Computed values

- orthorhombic Sb2Se3(100)/orthorhombic SrHfO3(001) heterojunction: r2SCAN+rVV10 with HSE06 band edges valence offset (film less substrate) 2.09 eV, conduction offset (film less substrate) -2.31 eV